## O-site vacancy in 1:1 Ga:Zn amorphous oxide (cation atomic ratio), mean over sites
r2SCAN meta-GGA results
remark: a learned potential made the glass; probably too shallow; leaves out levels buried in the valence band, so may be too shallow
filled Kohn-Sham defect level relative to the conduction band minimum, charge 0: -1.39 eV

## H interstitial in an amorphous In-Zn mixed oxide (In:Zn = 1:2 by moles of metal), mean over sites
HSE06 (relaxed in HSE06) results
remark: a learned potential made the glass; not checked against measurements; leaves out levels buried in the valence band, so may be too shallow; some of its traps are shallow in r2SCAN, and may ionise in a larger cell
filled Kohn-Sham defect level relative to the conduction band minimum (charge -1, as a hydroxyl beside two trapped electrons): -0.66 eV